DFT results

| crystal | symmetry | case | method | remark | result |
|---|---|---|---|---|---|
| NiSi2 | Fm-3m | +1.5% biaxial strain in the (001) plane | GGA-PBEsol | - | lowest optical phonon at the zone centre (negative if imaginary) 301.0 cm⁻¹ |
| orthorhombic Ta2Cd | Fmmm, No. 69 | - | r²SCAN | - | density of states within about 0.2 eV of the Fermi level 0.608 states/eV per atom; mean Fermi velocity 4.860 10⁵ m/s; shear modulus (Hill average) 67.08 GPa; Young's modulus (Hill average) 175.8 GPa; Poisson's ratio (Hill average) 0.311; longitudinal speed of sound in a polycrystal 4.173 km/s |
| trigonal InGa2Sb3As6 | P3m1, No. 156 | in the InGa2Al3As6 lattice | LAK | - | density of states within about 0.4 eV of the Fermi level 0.379 states/eV per atom |
| V2Nb7 | C2/m | at 2 GPa | r2SCAN+SOC | - | calculated band gap 0.00 eV |
| monoclinic ordered Ti0.5Zr0.5O2 | C2/m, No. 12 | - | SevenNet-0 (machine-learned potential) | - | volume 13.8 Å³/atom |
| tetragonal Pb3ZrTi2O9 | P4/mmm, No. 123 | under 1.5 GPa pressure | r²SCAN | - | lattice constant a 4.023 Å; lattice constant c 11.95 Å; density 8.175 g/cm³; mean distance to the nearest neighbour 2.131 Å |
| tetragonal TiNiCo2 | P4/mmm, No. 123 | - | SevenNet-l3i5 (machine-learned potential) | doubtful: it relaxed to a cell whose proportions differ from the given one's by over 8% | formation energy -0.37 eV/atom |
| monoclinic Au2CuSn4 | C2/m, No. 12 | under biaxial strain of +4.5% in the (010) plane | DFT-LDA | - | density of states within about 0.2 eV of the Fermi level 0.393 states/eV per atom |
| orthorhombic TiNb6In | Amm2, No. 38 | under 3 GPa pressure | GGA-PBEsol | - | density of states within about 0.2 eV of the Fermi level 0.907 states/eV per atom |
| Ca4CoNi3Ga8 | Cm | - | HSE | - | volume 18.1 Å³/atom |
| orthorhombic PdS2 | Pnnm, No. 58 | under biaxial strain of +2.4% in the (100) plane | SevenNet-l3i5 (machine-learned potential) | - | energy relative to the unstrained cell 8.260 meV/atom; mean in-plane stress, positive in tension 2.972 GPa |
| ZrTiNi2Au2Al2 | P3m1 | - | GGA-PBEsol | - | reflectance at 589 nm 52.56 %; refractive index at 589 nm 3.896; extinction coefficient at 589 nm 2.980; refractive index at 193 nm 1.531; extinction coefficient at 193 nm 2.184 |
| orthorhombic Cu3AgO4 | Cmmm, No. 65 | - | MACE-MPA-0 (machine-learned potential) | - | volume 12.1 Å³/atom |
| VNi | R-3m | - | GGA-PBEsol | - | calculated band gap 0.00 eV |
| Au2InGa2 | P63/mmc | +3% uniaxial strain along [0001] | GGA-PBEsol | - | volume 20.1 Å³/atom |
| TiP | Fm-3m | - | GGA-PBEsol | - | density of states within about 0.2 eV of the Fermi level 0.631 states/eV per atom; mean Fermi velocity 5.254 10⁵ m/s; shear modulus (Hill average) 86.28 GPa; Young's modulus (Hill average) 216.8 GPa; elastic constant C11 359.7 GPa; elastic constant C12 42.46 GPa |
| tetragonal CdB2O4 | I4/m, No. 87 | ε_[001] = -2.4%, uniaxial | DD-RSH-CAM | - | calculated smallest direct gap 7.088 eV |
| monoclinic C2H6Hg | P21/c, No. 14 | under 2 GPa pressure | MS0 | doubtful | electron effective mass 1.32 m_e |
| Zr2Cu3AgSn4 | C222 | - | HSE12s | - | density of states within about 0.2 eV of the Fermi level 0.313 states/eV per atom |
| rhombohedral RbGdTe2 | R-3m, No. 166 | - | r²SCAN | - | elastic Debye temperature 177.7 K |
| trigonal In6Te2Se3S | P3m1, No. 156 | - | rev-vdW-DF2 | - | lattice constant a 4.136 Å; lattice constant c 25.29 Å; density 5.378 g/cm³; mean distance to the nearest neighbour 2.720 Å |
| monoclinic MgK2SiTeSe3 | Cm, No. 8 | in the MgTl2SiTeSe3 lattice | HSE | - | calculated smallest direct gap 3.159 eV; hole mass (harmonic mean over directions) 0.734 m_e; median energy of the optical transitions 6.431 eV |
| rhombohedral LuAlH6 | R-3m, No. 166 | under 2 GPa pressure | MACE-MPA-0+D3(BJ) (machine-learned potential) | - | volume 7.5 Å³/atom |
| hexagonal CsPo | P63/mmc, No. 194 | - | PET-MAD-S 1.6 (machine-learned potential) | - | shear modulus (Hill average) 4.93 GPa; Young's modulus (Hill average) 13.07 GPa; Poisson's ratio (Hill average) 0.327; longitudinal speed of sound in a polycrystal 1.942 km/s; transverse speed of sound in a polycrystal 0.986 km/s; elastic Debye temperature 85.98 K |
| tetragonal TiNiC2 | P4/nmm, No. 129 | - | PET-OMat-S (machine-learned potential) | - | formation energy -0.16 eV/atom |
| rhombohedral Pt | R-3m, No. 166 | under biaxial strain of +2% in the (0001) plane | MS2 | - | density of states within about 0.2 eV of the Fermi level 1.947 states/eV per atom; mean Fermi velocity 3.157 10⁵ m/s |
| monoclinic AgAlGeS4 | C2, No. 5 | - | PBE0 | - | median energy of the optical transitions 8.023 eV |
| orthorhombic TiBrI2 | Ama2, No. 40 | ε_[010] = +3%, uniaxial | HSE06+D3(BJ) | - | largest spin moment on one atom 0.930 μB |
| Nb2GaC MAX phase | - | ε_[0001] = -0.5%, uniaxial | BEEF-vdW | - | calculated band gap 0.00 eV |
| hexagonal Zr2FeSi3 | P63/mmc, No. 194 | - | r²SCAN | - | density of states within about 0.4 eV of the Fermi level 0.631 states/eV per atom; shear modulus (Hill average) 109.0 GPa; Young's modulus (Hill average) 271.2 GPa; elastic constant C11 297.2 GPa; elastic constant C12 103.1 GPa; elastic constant C13 106.0 GPa |
| rhombohedral WFeCo4Al2 | R-3m, No. 166 | - | MACE-MPA-0 (machine-learned potential) | - | elastic constant C44 56.83 GPa; Poisson's ratio (Hill average) 0.380; longitudinal speed of sound in a polycrystal 5.952 km/s; transverse speed of sound in a polycrystal 2.623 km/s; elastic Debye temperature 383.8 K |
| triclinic C5H6N2O5 | P-1, No. 2 | - | HSE06+D3 | doubtful | electron effective mass 6.17 m_e |